Computed values

crystal	case	functional	remark	result
single gas-phase pair of neutral Nb and Sn atoms	lowest-energy state found, with respect to the isolated atoms	scalar-relativistic PBE0	not checked against measurements	interatomic potential energy U(r) at r = 2.4 Å -1.486 eV
an isolated pair of neutral B and Ga atoms	lowest electronic state found, relative to the separate atoms	scalar-relativistic r²SCAN	not checked against measurements	interatomic potential energy U(r) at r = 1.4 Å 3.134 eV; interatomic potential energy U(r) at r = 1.5 Å 0.914 eV; interatomic potential energy U(r) at r = 1.6 Å -0.520 eV; interatomic potential energy U(r) at r = 1.8 Å -1.897 eV
single gas-phase pair of neutral Ar and Ga atoms	lowest-energy state found, with respect to the isolated atoms	scalar-relativistic LDA	not checked against measurements	interatomic potential energy U(r) at r = 1.8 Å 3.770 eV; interatomic potential energy U(r) at r = 2 Å 1.718 eV; interatomic potential energy U(r) at r = 2.2 Å 0.725 eV; interatomic potential energy U(r) at r = 2.4 Å 0.243 eV; interatomic potential energy U(r) at r = 2.6 Å 0.019 eV; interatomic potential energy U(r) at r = 2.8 Å -0.073 eV
single gas-phase pair of neutral N and Zr atoms	lowest-energy state found, with respect to the isolated atoms	scalar-relativistic PBE0	not checked against measurements	interatomic potential energy U(r) at r = 1 Å 34.28 eV; interatomic potential energy U(r) at r = 1.1 Å 16.74 eV; interatomic potential energy U(r) at r = 1.2 Å 6.435 eV; interatomic potential energy U(r) at r = 1.3 Å 0.340 eV; interatomic potential energy U(r) at r = 1.4 Å -3.200 eV; interatomic potential energy U(r) at r = 1.5 Å -5.108 eV
an isolated pair of neutral Zr and Sb atoms	lowest electronic state found, relative to the separate atoms	scalar-relativistic LDA	not checked against measurements	interatomic potential energy U(r) at r = 0.35 Å 8096.5 eV; interatomic potential energy U(r) at r = 0.4 Å 5555.0 eV; interatomic potential energy U(r) at r = 0.45 Å 3958.4 eV; interatomic potential energy U(r) at r = 0.5 Å 2928.3 eV; interatomic potential energy U(r) at r = 0.6 Å 1692.6 eV; interatomic potential energy U(r) at r = 0.7 Å 998.5 eV
single gas-phase pair of neutral Br and Tl atoms	lowest-energy state found, with respect to the isolated atoms	scalar-relativistic ωB97M-V	not checked against measurements	interatomic potential energy U(r) at r = 0.8 Å 639.1 eV; interatomic potential energy U(r) at r = 0.9 Å 393.5 eV; interatomic potential energy U(r) at r = 1 Å 245.4 eV
single gas-phase pair of neutral Mg and Rb atoms	lowest-energy state found, with respect to the isolated atoms	scalar-relativistic LDA	not checked against measurements	interatomic potential energy U(r) at r = 3 Å 0.197 eV; interatomic potential energy U(r) at r = 3.25 Å -0.048 eV; interatomic potential energy U(r) at r = 3.5 Å -0.170 eV
single gas-phase pair of neutral K and Ru atoms	lowest-energy state found, with respect to the isolated atoms	scalar-relativistic Hartree-Fock	not checked against measurements	interatomic potential energy U(r) at r = 1.2 Å 53.20 eV; interatomic potential energy U(r) at r = 1.3 Å 36.47 eV; interatomic potential energy U(r) at r = 1.4 Å 24.86 eV; interatomic potential energy U(r) at r = 1.5 Å 17.11 eV; interatomic potential energy U(r) at r = 1.6 Å 12.02 eV; interatomic potential energy U(r) at r = 1.8 Å 6.539 eV
single gas-phase pair of neutral Se and Ir atoms	lowest-energy state found, with respect to the isolated atoms	scalar-relativistic Hartree-Fock	not checked against measurements; lacks spin-orbit coupling, which matters here	interatomic potential energy U(r) at r = 1.1 Å 132.1 eV; interatomic potential energy U(r) at r = 1.2 Å 82.97 eV; interatomic potential energy U(r) at r = 1.3 Å 51.83 eV; interatomic potential energy U(r) at r = 1.4 Å 32.06 eV; interatomic potential energy U(r) at r = 1.5 Å 19.50 eV; interatomic potential energy U(r) at r = 1.6 Å 11.55 eV
single gas-phase pair of neutral Ga and Tc atoms	lowest-energy state found, with respect to the isolated atoms	scalar-relativistic CCSD(T)	not checked against measurements	interatomic potential energy U(r) at r = 1.3 Å 38.18 eV; interatomic potential energy U(r) at r = 1.4 Å 24.41 eV; interatomic potential energy U(r) at r = 1.5 Å 15.33 eV; interatomic potential energy U(r) at r = 1.6 Å 9.179 eV; interatomic potential energy U(r) at r = 1.8 Å 2.449 eV; interatomic potential energy U(r) at r = 2 Å -0.228 eV
single gas-phase pair of neutral Na and Zn atoms	lowest-energy state found, with respect to the isolated atoms	scalar-relativistic MP2	not checked against measurements	interatomic potential energy U(r) at r = 1 Å 54.21 eV; interatomic potential energy U(r) at r = 1.1 Å 34.50 eV; interatomic potential energy U(r) at r = 1.2 Å 22.79 eV; interatomic potential energy U(r) at r = 1.3 Å 15.65 eV; interatomic potential energy U(r) at r = 1.4 Å 11.11 eV; interatomic potential energy U(r) at r = 1.5 Å 8.084 eV
single gas-phase pair of neutral O and Bi atoms	lowest-energy state found, with respect to the isolated atoms	scalar-relativistic LDA	not checked against measurements; lacks spin-orbit coupling, which matters here	interatomic potential energy U(r) at r = 1.5 Å 0.178 eV; interatomic potential energy U(r) at r = 1.6 Å -2.821 eV; interatomic potential energy U(r) at r = 1.8 Å -5.211 eV
an isolated pair of neutral P and Re atoms	lowest electronic state found, relative to the separate atoms	scalar-relativistic r²SCAN	not checked against measurements	interatomic potential energy U(r) at r = 0.25 Å 10424.5 eV; interatomic potential energy U(r) at r = 0.3 Å 6644.1 eV; interatomic potential energy U(r) at r = 0.35 Å 4449.9 eV; interatomic potential energy U(r) at r = 0.4 Å 3091.1 eV; interatomic potential energy U(r) at r = 0.45 Å 2189.0 eV; interatomic potential energy U(r) at r = 0.5 Å 1574.0 eV
an isolated pair of neutral Ne and Re atoms	lowest electronic state found, relative to the separate atoms	scalar-relativistic r²SCAN	not checked against measurements; lacks spin-orbit coupling, which matters here	interatomic potential energy U(r) at r = 2.6 Å 0.261 eV; interatomic potential energy U(r) at r = 2.8 Å 0.146 eV; interatomic potential energy U(r) at r = 3 Å 0.080 eV; interatomic potential energy U(r) at r = 3.25 Å 0.035 eV
single gas-phase pair of neutral H and Mg atoms	lowest-energy state found, with respect to the isolated atoms	scalar-relativistic Hartree-Fock	not checked against measurements	interatomic potential energy U(r) at r = 1.2 Å 1.332 eV; interatomic potential energy U(r) at r = 1.3 Å 0.243 eV; interatomic potential energy U(r) at r = 1.4 Å -0.453 eV
an isolated pair of neutral Sr and Ag atoms	lowest electronic state found, relative to the separate atoms	scalar-relativistic LDA	not checked against measurements	interatomic potential energy U(r) at r = 2.2 Å -0.294 eV; interatomic potential energy U(r) at r = 2.4 Å -1.199 eV; interatomic potential energy U(r) at r = 2.6 Å -1.596 eV
single gas-phase pair of neutral P and Hf atoms	lowest-energy state found, with respect to the isolated atoms	scalar-relativistic CCSD(T)	not checked against measurements; lacks spin-orbit coupling, which matters here	interatomic potential energy U(r) at r = 1.8 Å -0.248 eV; interatomic potential energy U(r) at r = 2 Å -3.040 eV
single gas-phase pair of neutral Li and Ta atoms	lowest-energy state found, with respect to the isolated atoms	scalar-relativistic ωB97M-V	not checked against measurements	interatomic potential energy U(r) at r = 0.4 Å 688.3 eV; interatomic potential energy U(r) at r = 0.45 Å 493.8 eV; interatomic potential energy U(r) at r = 0.5 Å 360.8 eV; interatomic potential energy U(r) at r = 0.6 Å 203.4 eV
an isolated pair of neutral Mg and Tl atoms	lowest electronic state found, relative to the separate atoms	scalar-relativistic LDA	not checked against measurements	interatomic potential energy U(r) at r = 0.25 Å 9181.8 eV; interatomic potential energy U(r) at r = 0.3 Å 5896.7 eV; interatomic potential energy U(r) at r = 0.35 Å 3980.5 eV; interatomic potential energy U(r) at r = 0.4 Å 2786.2 eV; interatomic potential energy U(r) at r = 0.45 Å 1994.7 eV; interatomic potential energy U(r) at r = 0.5 Å 1450.9 eV
an isolated pair of neutral Na and Os atoms	lowest electronic state found, relative to the separate atoms	scalar-relativistic LDA	not checked against measurements	interatomic potential energy U(r) at r = 0.6 Å 662.5 eV; interatomic potential energy U(r) at r = 0.7 Å 382.8 eV; interatomic potential energy U(r) at r = 0.8 Å 234.2 eV
single gas-phase pair of neutral K and Xe atoms	lowest-energy state found, with respect to the isolated atoms	scalar-relativistic Hartree-Fock	not checked against measurements	interatomic potential energy U(r) at r = 0.25 Å 10533.7 eV; interatomic potential energy U(r) at r = 0.3 Å 6884.3 eV; interatomic potential energy U(r) at r = 0.35 Å 4649.8 eV; interatomic potential energy U(r) at r = 0.4 Å 3277.3 eV; interatomic potential energy U(r) at r = 0.45 Å 2396.6 eV; interatomic potential energy U(r) at r = 0.5 Å 1803.8 eV
an isolated pair of neutral Li and Sb atoms	lowest electronic state found, relative to the separate atoms	scalar-relativistic Hartree-Fock	not checked against measurements	interatomic potential energy U(r) at r = 0.35 Å 897.1 eV; interatomic potential energy U(r) at r = 0.4 Å 640.3 eV; interatomic potential energy U(r) at r = 0.45 Å 473.5 eV; interatomic potential energy U(r) at r = 0.5 Å 361.0 eV; interatomic potential energy U(r) at r = 0.6 Å 221.4 eV; interatomic potential energy U(r) at r = 0.7 Å 137.6 eV
single gas-phase pair of neutral Fe and Ag atoms	lowest-energy state found, with respect to the isolated atoms	scalar-relativistic ωB97M-V	not checked against measurements	interatomic potential energy U(r) at r = 0.7 Å 569.6 eV; interatomic potential energy U(r) at r = 0.8 Å 332.8 eV; interatomic potential energy U(r) at r = 0.9 Å 204.2 eV; interatomic potential energy U(r) at r = 1 Å 129.5 eV; interatomic potential energy U(r) at r = 1.1 Å 83.88 eV; interatomic potential energy U(r) at r = 1.2 Å 54.53 eV
an isolated pair of neutral C and V atoms	lowest electronic state found, relative to the separate atoms	scalar-relativistic ωB97M-V	not checked against measurements	interatomic potential energy U(r) at r = 0.35 Å 857.6 eV; interatomic potential energy U(r) at r = 0.4 Å 617.8 eV; interatomic potential energy U(r) at r = 0.45 Å 458.1 eV; interatomic potential energy U(r) at r = 0.5 Å 343.1 eV; interatomic potential energy U(r) at r = 0.6 Å 189.0 eV; interatomic potential energy U(r) at r = 0.7 Å 102.8 eV